First-principles data

α-cristobalite SiO2(101) slab with single (Q3) silanols at a coverage of 4.9 nm⁻², C atom (in C4H12NO3Si; bonded to N and 3 C) of the adsorbed product of the step O-SiH2(NHtBu)* + O3 → O-SiH(NHtBu)(OOOH)* (earlier: SiH2(NHtBu)2 binds at O-H and loses NHtBu as tBuNH2), surface coverage 0.61 nm⁻² by PBEsol ΔSCF on r²SCAN+rVV10 geometries (remark: not checked against measurements; the product may have lower forms) → core-level C 1s binding-energy shift (relative to C bonded to N and 3 C in gaseous SiH2(NHtBu)2) 0.19 eV
non-crystalline Al2O3 carrying 7.2 OH per nm² of surface, C atom (bonded to 2 H, O and C; one of 4 alike) of intact adsorbed Si(OEt)4, surface coverage 0.45 nm⁻² by PBEsol ΔSCF on r²SCAN+rVV10 geometries (remark: not checked against measurements; one small patch, and a learned potential made the glass; the surface is metastable, as it has a lower form) → core-level C 1s binding-energy shift (relative to C bonded to 2 H, O and C in gaseous Si(OEt)4) 0.02 eV
pristine (001) facet of m-HfO2, C atom (bonded to 3 H and In; one of 2 alike) of intact adsorbed InMe3, surface coverage 0.95 nm⁻² by r²SCAN ΔSCF on r²SCAN+rVV10 geometries (remark: not checked against measurements; the surface is metastable, as it has a lower form) → core-level C 1s binding-energy shift (relative to C bonded to 3 H and In in gaseous InMe3) -0.03 eV, initial-state part of the C 1s shift (relative to C bonded to 3 H and In in gaseous InMe3) 0.95 eV, final-state (screening) part of the C 1s shift (relative to C bonded to 3 H and In in gaseous InMe3) -0.98 eV